When BrCl (Cmcm) (+0.5% biaxial strain in the (100) plane) is calculated with r²SCAN+D3(BJ) (remark: doubtful: it relaxed to a cell whose proportions differ from the given one's by over 8%), the V/N is 29 Å³ per atom.
When Mo3Rh (Immm) is calculated with DFT-LDA, the formation enthalpy is 0.1 eV/atom.
We ran PET-OMat-S (machine-learned potential) on Al3BP4 (Amm2) and found that its V/N is 18 Å³ per atom.
When BiPTe2S (P2/m) is calculated with PET-MAD-S 1.6+D3(BJ) (machine-learned potential), the lowest zone-centre optic mode frequency (negative when imaginary) is -87.82 cm-1.
When SrCaZnAs2 (Cmc2_1) is calculated with r²SCAN (remark: without LO-TO splitting), the top zone-centre optical mode is 257 cm-1.
When RhPSe (P2_13) (at p = 10 GPa) is calculated with HSE12s, the V/N is 15 Å³ per atom.
We ran OFR2 on Ta3W2 (R-3m) and found that its mean density of states in a window of roughly ±0.2 eV centred on E_F is 0.844 states/eV per atom.
When MgTiPtZn (F-43m) is calculated with HSE, the C44 is 90.21 GPa, the Voigt-Reuss-Hill Poisson ratio ν_VRH is 0.315, the speed of sound (longitudinal, polycrystalline) is 4.810 km s⁻¹, the v_t (polycrystal) is 2.501 km s⁻¹ and the elastic Debye temperature θ_D is 333.9 K.